DFT results

Formula, Space group, System, Theory, Remark, Result, experiment
CdZn7S8, P3m1, -, PBEsol, -, volume 20 Å³/atom, -
aluminum nitride, Fm-3m, -1.6% uniaxial strain along [111], HSE06, -, calculated band gap 6.0 eV, "unstrained AlN (phase not stated): band gap = 6.2 eV (298 K, second group's measurement, ±0.1 eV, optical absorption)"
Y3PTe2, P-3m1, -, r2SCAN, -, resistivity from phonons at 300 K (in the basal plane) 36.92 μΩ cm; resistivity from phonons at 300 K (along c) 40.43 μΩ cm; electron-phonon coupling constant λ 0.380; electrons' mean free path at 300 K 5.906 nm, -
SrRhSi, P4/nmm, -, r2SCAN, -, elastic constant C33 31.34 GPa; elastic constant C44 21.09 GPa; Poisson's ratio (Hill average) 0.188; longitudinal speed of sound in a polycrystal 4.128 km/s; transverse speed of sound in a polycrystal 2.558 km/s; elastic Debye temperature 288.3 K, -
GaBP2, P-4m2, +1.6% uniaxial strain along [100], PBEsol, -, volume 16 Å³/atom, -
Ca2ZnY, P4mm, -, PBEsol, -, phonon-limited resistivity at 300 K 92 μΩ cm, -
VRuBi, F-43m, -, r2SCAN, -, lowest optical phonon at the zone centre (negative if imaginary) 168.7 cm⁻¹; birefringence (extraordinary less ordinary index) 0.000, -
sodium oxide, Pnma, -, RPA@r2SCAN, -, energy of formation -1.4 eV/atom, "Na2O (Fm-3m): formation enthalpy = -99 kcal/mol, or -1.43 eV/atom (298 K)"
BeCdPb2P4, I-4, on the lattice of BeCdSn2P4, PBE0, -, calculated band gap 1.3 eV, -
ceria (CeO2), Fm-3m, +0.8% uniaxial strain along [110], r2SCAN, -, density 7.103 g/cm³; mean distance to the nearest neighbour 2.346 Å; shortest distance from Ce to its first shell of neighbours 2.346 Å; longest distance from Ce to its first shell of neighbours 2.364 Å; mean transverse strain -0.274 %, "unstrained CeO2 (Fm-3m): density = 7132 kg/m³, or 7.132 g/cm³ (296 K)"
CoFI, P21/m, -, rVV10, -, volume 21 Å³/atom, -
CuAl2AsS2, I-4m2, -, PET-OMAD-S (machine-learned potential), -, lowest optical phonon at the zone centre (negative if imaginary) 74.39 cm⁻¹, -
Heusler ZrPd2In, -, -, PET-OMAD-S (machine-learned potential), -, shear modulus (Hill average) 36.25 GPa; Young's modulus (Hill average) 100.2 GPa; elastic constant C11 161.4 GPa; elastic constant C12 132.4 GPa; elastic constant C44 65.88 GPa; Poisson's ratio (Hill average) 0.382, -
rock-salt GaP, Fm-3m, -, LDA, -, density of states within about 0.4 eV of the Fermi level 0.463 states/eV per atom; highest zone-centre vibration of the computed cell 277.8 cm⁻¹, -
CuGaCl4, I-4, -, vdW-DF, doubtful: it relaxed to a cell whose proportions differ from the given one's by over 8%, mean electron mass 0.67 m_e, -
PbSi2Ge3, P3m1, -, HISS+SOC, -, density of states within about 0.4 eV of the Fermi level 0.100 states/eV per atom, -